With DFT-r2SCAN, we obtain for KSi2BS6 in C2 a mean atomic volume of 23.6 Å3/atom.

Calculations on YAc3Te6 in R-3c with r²SCAN+rVV10 yield a mean atomic volume of 35.7 Å3/atom.

With r²SCAN+rVV10, we obtain for perovskite BaZrS₃ in Pnma a mean atomic volume of 24.9 Å3/atom.

Calculations on hexagonal Hf₉Re₅ in P6₃/mmc with DFT-r2SCAN yield a mean atomic volume of 19.5 Å3/atom.

With r²SCAN+rVV10, we obtain for SnICl in Pnma a mean atomic volume of 31.6 Å3/atom.

With DFT-PBE, we obtain for Cs2PtCr2S4 in Cmme a mean atomic volume of 27.9 Å3/atom.

Calculations on rhombohedral MoSi₂N₄ in R3m with DFT-r2SCAN yield a mean atomic volume of 10.6 Å3/atom.

Calculations on CePt3Si in P4mm with DFT-r2SCAN yield a mean atomic volume of 18.3 Å3/atom.

With r²SCAN+U, we obtain for Zr2V3F15 in P2/m a mean atomic volume of 17.1 Å3/atom.

Calculations on NaCuBr4 in P-1 with r²SCAN+rVV10 yield a mean atomic volume of 27.5 Å3/atom.

Calculations on Heusler Ru₂MnSi in Fm3̄m with DFT-PBE yield a mean atomic volume of 12.9 Å3/atom.

Calculations on hexagonal LaHgCd in P6/mmm with DFT-r2SCAN yield a mean atomic volume of 26.8 Å3/atom.